Computed values

According to HSE06 on r²SCAN geometries, an O atom (bonded to 2 In, 1 Ga and 1 Zn; to 2 In and 1 Ga without the defect; 3.59 Å from the defect) at an O vacancy holding two H (charge +2; as one H on metal and a hydroxyl; the missing O was bonded to 2 Ga and 1 Zn; nearest metals Ga at 1.7 Å, Zn at 2.1 Å, Ga at 2.9 Å, Ga at 3.1 Å and Zn at 3.3 Å) in amorphous mixed oxide of indium, gallium and zinc in the atomic proportions 1:2:1 (remark: such values missed their lab check; a learned potential made the glass; includes a lasting rearrangement of the glass) has a ¹⁷O QCC (C_Q) of 2.59 MHz. At the LAK on r²SCAN geometries level, an O atom (bonded to 1 In and 3 Zn; 3.70 Å from the defect) at an O vacancy holding two H (charge 0; as two H on metals; the missing O was bonded to 4 Zn; nearest metals Zn at 1.7 Å, Zn at 2.0 Å, Zn at 2.5 Å, Zn at 3.1 Å and Zn at 3.4 Å) in a-InZnO (In:Zn = 1:3) (remark: such values missed their lab check; a learned potential made the glass; includes a lasting rearrangement of the glass) shows a ¹⁷O QCC (C_Q) of 1.75 MHz. At the r2SCAN level, an O atom (bonded to 1 In and 3 Zn; 3.94 Å from the defect) at interstitial H (charge -1; as H on metal; nearest metals Ga at 1.8 Å, In at 1.9 Å, Ga at 2.6 Å, In at 2.8 Å and Zn at 3.5 Å) in amorphous InGaZnO4 quenched at 3 K/ps (remark: such values missed their lab check; a learned potential made the glass; usually not the lowest form at this charge; includes a lasting rearrangement of the glass; the sign means little, as η is near 1) shows a ¹⁷O QCC (C_Q) of -2.43 MHz and an asymmetry ηQ of the quadrupole coupling tensor of 0.98. According to r2SCAN, an O atom (bonded to 2 In and 1 Ga; 3.10 Å from the defect) at an O vacancy holding one H (charge +1; as H on metal; the missing O was bonded to 1 In and 2 Ga; nearest metals Ga at 1.6 Å, In at 2.2 Å, Ga at 2.8 Å, In at 3.4 Å and Ga at 3.6 Å) in amorphous In-Ga oxide (In:Ga = 1:1) (remark: such values missed their lab check; a learned potential made the glass; includes a lasting rearrangement of the glass) has a ¹⁷O QCC (C_Q) of 4.74 MHz and an asymmetry ηQ of the quadrupole coupling tensor of 0.30.